First-principles data

Compound & Space group & Case & Functional & Remark & Result \\
\hline
clean (100)-oriented MgO surface & - & surface Mg atom (bonded to 5 O, and to N of the adsorbate; 0.2 Å above the adsorbate-free surface's top heavy atom; one of 3 alike) beside intact adsorbed Hf(NMe2)4, coverage 0.71 per nm² & r²SCAN on r²SCAN+rVV10 geometries & - & net Bader charge of the magnesium atom in the ground state 1.68 e; Bader atomic charge q(Mg) in the core-hole final state, hole charge counted 2.25 e; highest minus lowest initial-state Mg 2p3/2 core-level shift (CLS) among like atoms 0.07 eV \\
OH-terminated α-cristobalite SiO$_{2}$(101) bearing 4.9 single Si–OH groups per square nanometer & - & Mg atom (bonded to 10 C, and to O of the surface) of intact adsorbed Mg(EtCp)2, coverage 0.61 per nm² & r²SCAN on r²SCAN+rVV10 geometries & - & net Bader charge of the magnesium atom in the ground state 1.67 e; Bader atomic charge q(Mg) in the core-hole final state, hole charge counted 2.13 e; adsorbate's uptake of Bader electrons in response to core ionisation (overstates the charge transfer) 0.09 \\
an extra Mg atom in organosilicate glass (SiCOH) with two methyl groups to three Si & - & charge +1, mean over cells' lowest sites & r²SCAN & the glass is a bond-switching model & net atomic charge of Mg from Bader analysis 1.11 e; total spin moment of the cell 1 μ_B \\
ScAl$_{3}$ & Pm$\bar{3}$m, cubic & Mg_Sc at the (111) CTB, a mirror twin & r²SCAN (VASP) & - & Bader charge of Mg at the site nearest the fault plane 1.5 e; minimum Mg–Al separation for the site nearest the fault plane 2.856 Å; off-center displacement of Mg at the site closest to the fault plane 0.00 Å; magnesium Bader net charge away from the fault (bulk-like site) 1.5 e; shortest Mg–Al bond length far from the fault 2.880 Å; off-site shift Δr(Mg) at a site remote from the fault 0.01 Å \\